cubic AsTe (Fm-3m); PBEsol + spin-orbit coupling; maximum phonon energy 20 meV